monoclinic Ti5Se3S [Cm, no. 8] was studied in SCAN (remark: doubtful: it includes the strain energy of another functional's geometry), where its formation energy equals -1.22 eV atom⁻¹.
Within PBEsol+D3(BJ), orthorhombic InHgO (indium mercury oxide) [Cmme, no. 67] (remark: doubtful: it includes the strain energy of another functional's geometry) is found to have a formation energy of -0.16 eV atom⁻¹.
Nb2Co3Ge [P63/mmc] was studied in DFT-HSE06 (remark: doubtful: it includes the strain energy of another functional's geometry), where its formation energy equals 0.03 eV atom⁻¹.
TaB12 [Fm-3m] was studied in BEEF-vdW, where its formation energy equals -0.01 eV atom⁻¹.
tetragonal intermetallic MgTaPdAu [P4mm, no. 99] was studied in DFT-HSE06 (remark: doubtful: it includes the strain energy of another functional's geometry), where its formation energy equals -0.40 eV atom⁻¹.
Within DFT-PBEsol, rhombohedral CdAl4Sb4S [R3m, no. 160] is found to have a formation energy of -0.23 eV atom⁻¹.
Within PET-OMat-S (machine-learned potential), trigonal ZrNbC2 (zirconium niobium carbide) [P-3m1, no. 164] is found to have a formation energy of -0.73 eV atom⁻¹.
Within rev-vdW-DF2, HfSnS2Te2 [P-3m1] is found to have a formation energy of -0.66 eV atom⁻¹.
tetragonal intermetallic Ti4Mn3Fe [I4/mmm, no. 139] (I4/mmm chemical order, 42% hetero-pairs) was studied in mBEEF (remark: doubtful: it includes the strain energy of another functional's geometry), where its formation energy equals -0.16 eV atom⁻¹.
Within WC, tetragonal Al4N2AsSb [P-4m2, no. 115] (remark: doubtful: it includes the strain energy of another functional's geometry) is found to have a formation energy of -0.47 eV atom⁻¹.
hexagonal intermetallic Sc6FeAl2 [P-62m, no. 189] was studied in DFT-r2SCAN, where its formation energy equals -0.21 eV atom⁻¹.
cubic Mg2In6N (magnesium indium nitride) [Fm-3m, no. 225] was studied in DFT-HSE06, where its formation energy equals 0.23 eV atom⁻¹.